Calculated properties

Compound; Symmetry; System; Functional; Remark; Result; measured
CsCl-type SnSb; Pm-3m; -; r2SCAN; -; "mass density 7.302 g/cm3; average nearest-neighbor distance ⟨d_NN⟩ 3.287 Å; lattice constant a 3.796 Å; shortest interatomic distance involving Sn 3.287 Å"; SnSb (phase not stated): density = 6.94 g/cm³
monoclinic InCu7O4; P2/m; -; SevenNet-l3i5 (machine-learned potential); without LO-TO splitting; highest optical phonon frequency at Γ 616 cm⁻¹; -
tetragonal SiHfCN; P4/mmm; -; PBEsol; -; formation energy from the elements -0.3 eV per atom; -
RbBr2F; P4/mmm; -; LDA; -; calculated min. direct gap 1.452 eV; -
monoclinic CrGa4; C2/m; -; r2SCAN; doubtful: it includes the strain energy of another functional's geometry; formation energy from the elements 0.1 eV per atom; -
MgCu2-type lanthanum dialuminide; -; -; PBEsol; without LO-TO splitting; highest optical phonon frequency at Γ 327 cm⁻¹; -
orthorhombic TiIrGe2; Pmn2_1; -; PBEsol; -; "mass density 10.10 g/cm3; average nearest-neighbor distance ⟨d_NN⟩ 2.508 Å; lattice constant a 3.717 Å; b-axis lattice constant 5.590 Å; unit cell dimension c 6.095 Å; Ir-site bond length averaged over the 6 nearest neighbours 2.585 Å"; -
tetragonal PbHgS2; I4/mcm; -; HSE06; -; calculated min. direct gap 0.633 eV; -
ZrSnSe4; -; sheet, +1.2% equibiaxial in-plane strain; PBEsol; -; work function Φ 5.9 eV; -
tetragonal Ti2NbW3Al10; P4mm; biaxial ε_∥ = -1.5%, (110) plane; LDA; -; mean atomic volume 15 Å³/atom; -
monoclinic Co3ZnF8; P2/m; uniaxial [010] strain of -3%; PBE; -; "largest single-site spin moment (m_max) 2.705 Bohr magnetons; E(ε) − E(0) 4.210 meV/atom; applied uniaxial stress (σ > 0 for tension) -3.506 GPa"; -
tetragonal FePtNi6; P4/mmm; biaxial ε_∥ = +4.5%, (001) plane; EAM (force field); -; "E(ε) − E(0) 13.75 meV/atom; mean biaxial stress (tension positive) 3.154 GPa"; -
La2O2Se; P-3m1; -3% biaxial strain in the (0001) plane; PBE; -; "E(ε) − E(0) 21.08 meV/atom; mean biaxial stress (tension positive) -5.590 GPa"; -
rhombohedral BaSrNCl; R3m; with the lattice vectors of BaSrNBr; PBEsol; -; "average nearest-neighbor distance ⟨d_NN⟩ 2.812 Å; Cl-site bond length averaged over the 6 nearest neighbours 3.304 Å"; -
hcp elemental silver; P6_3/mmc; -; LDA; -; lowest optical-branch frequency at the BZ center (negative for an imaginary mode) 74.57 cm⁻¹; -
rhombohedral W3CP2; R32; -; PBE; without LO-TO splitting; highest optical phonon frequency at Γ 479 cm⁻¹; -